Formula & Space group & experiment & Functional & Formation energy [eV/atom] \\
\hline
monoclinic Mo2PdO7 & C2 & - & HSE06 & -1.57 \\
cubic SnSrS2 & Fd-3m & - & r2SCAN & -1.38 \\
tetragonal AuPtSc2 & P4/mmm & - & r2SCAN & -1.07 \\
ZrI2 & Pmn21 & ZrI2 (phase not stated): formation enthalpy -259.41 kJ/mol (298 K) & r2SCAN+rVV10 & -1.05 \\
monoclinic Cd2TaB3O9 & C2/c & - & r2SCAN+rVV10 & -2.42 \\
Sc2NbC2 & P3m1 & - & r2SCAN+rVV10 & -0.70 \\
rhombohedral WRbCl6 & R-3 & - & r2SCAN+rVV10 & -1.47 \\
orthorhombic PdYPb2O6 & Cmmm & - & r2SCAN & -1.61 \\